DFT results

* SiO2(101) (α-cristobalite, 4.9 single silanols/nm²), band of the skeletal bend at CH bonded to two C and Ru (mixed with the antisymmetric Ru-C stretch of CH bonded to two C and Ru; one mode per cell) at the reacting site after the step O-H* + Ru(EtCp)(dmpd) → O-Ru(EtCp)* + Hdmpd (dmpd = 2,4-dimethylpentadienyl), 1.6 nm² cell: DFT-PBEsol (remark: not checked against measurements; the product may have lower forms) absolute IR intensity A per cell (E-field perpendicular to the surface) 3.0 km/mol
* Si(001)-2x1 with a chemisorbed H layer, band of the Si-H stretch of SiH2 bonded to two Si (4 modes per cell) at the reacting site before the step H* + H* → H2(g) (with one atom from each of two neighbouring top atoms that aren't dimerised (SiH-H and SiH-H); each site atom also has an outer H), 2.4 nm² cell: r2SCAN+rVV10 (remark: not checked against measurements; this method's intensities are noisy on Si and Ge, and weak ones by twofold or more) absolute IR intensity A per cell (E-field perpendicular to the surface) 29 km/mol
* hydroxylated bixbyite In2O3(111) surface with 3.4 bridging OH/nm², band of the O-H stretch of OH bonded to two In (3 modes per cell), 1.8 nm² cell: r2SCAN+rVV10 (remark: not checked against measurements) absolute IR intensity A per cell (E-field perpendicular to the surface) 37 km/mol
* bare Mo(110), band of the up-and-down vibration of H bonded to three Mo (mixed with the in-plane vibration of H bonded to three Mo; one mode per cell) at the reacting site after the step NH3 → NH2* + H* (NH3 dissociates at a bond to H), 1.1 nm² cell: r2SCAN+rVV10 (remark: not checked against measurements; the product may have lower forms) absolute IR intensity A per cell (E-field perpendicular to the surface) 0.0 km/mol
* Ge(001)-2x1 with a chemisorbed H layer, band of the bend of GeH bonded to two Ge (mixed with the bend of H bonded to two Ge; the lower in wavenumber of 2 such; one mode per cell) at the reacting site after the step H* + H* → H2(g) (with both atoms from the first of two neighbouring top atoms that aren't dimerised (GeH-H and GeH-H); each site atom also has an outer H), 2.6 nm² cell: DFT-PBEsol (remark: not checked against measurements; the product may have lower forms) absolute IR intensity A per cell (E-field perpendicular to the surface) 0.3 km/mol
* β-Si3N4(10-10) with NH2 and NH coverages of 4.5 and 4.5 nm⁻², band of the scissor of NH2 bonded to Si (6 modes per cell), 1.3 nm² cell: DFT-PBEsol (remark: not checked against measurements) absolute IR intensity A per cell (E-field perpendicular to the surface) 110 km/mol
* AlN(10-10) with 1 ML NH2 atop surface Al and 1 ML H atop surface N (one per site), band of the symmetric N-H stretch of weakly hydrogen-bonded NH2 bonded to Al (3 modes per cell) at the reacting site after the step N-H* + HfCl4 → N-HfCl3* + HCl, 0.9 nm² cell: DFT-PBEsol (remark: not checked against measurements; the product may have lower forms; rough, from few k-points) integrated IR absorption intensity per cell, summed over both in-plane polarisations 170 km/mol
* hydroxylated monoclinic HfO2(001), with 7.6 bridging OH per nm², band of the bend of OH bonded to two Hf (the highest in wavenumber of 3 such; 2 modes per cell) at the reacting site before the step O-H* + SiMe3(NMe2) → O-SiMe3* + HNMe2, 1.1 nm² cell: r2SCAN+rVV10 (remark: not checked against measurements) absolute IR intensity A per cell (E-field perpendicular to the surface) 1.4 km/mol
* bare Ru(0001), band of the symmetric N-C stretch of CH3 bonded to N (mixed with the rock of CH3 bonded to N; one mode per cell) at the reacting site before the step NMe2* + H* → HNMe2 (earlier: HNMe2 dissociates at a bond to H), 1.0 nm² cell: DFT-PBEsol (remark: not checked against measurements) absolute IR intensity A per cell (E-field perpendicular to the surface) 4.4 km/mol
* clean Si0.25Ge0.75(001)-2×1, band of the rock of SiH3 bonded to Si (2 modes per cell) at the reacting site after the step Si2H6(g) → Si2H5* + H* (at the two atoms of one dimer (bare Si and bare Si)), 2.5 nm² cell: r2SCAN+rVV10 (remark: not checked against measurements; this method's intensities are noisy on Si and Ge, and weak ones by twofold or more; the product may have lower forms) absolute IR intensity A per cell (E-field perpendicular to the surface) 3.6 km/mol
* hydroxylated α-Al2O3(0001) (15.3 bridging OH/nm²), band of the scissor of SiH2 bonded to Cl and O (mixed with the wag of SiH2 bonded to Cl and O; one mode per cell) at the reacting site after the step O-H* + SiH2Cl2 → O-SiH2Cl* + HCl, 1.4 nm² cell: rev-vdW-DF2 (remark: not checked against measurements; the product may have lower forms) absolute IR intensity A per cell (E-field perpendicular to the surface) 71 km/mol
* zinc-blende ZnS(110), with one H2S for each top Zn, a third of them split into SH and H, band of the S-H stretch of SH2 bonded to Zn (the 6th highest in wavenumber of 6 such; one mode per cell), 1.2 nm² cell: DFT-PBEsol (remark: not checked against measurements) absolute IR intensity A per cell (E-field perpendicular to the surface) 0.6 km/mol
* hydroxylated monoclinic ZrO2(-111) (bridging OH density 4.5 nm⁻²), band of the bend of OH bonded to two Zr (the lower in wavenumber of 2 such; 3 modes per cell), 1.3 nm² cell: rev-vdW-DF2 (remark: not checked against measurements) absolute IR intensity A per cell (E-field perpendicular to the surface) 100 km/mol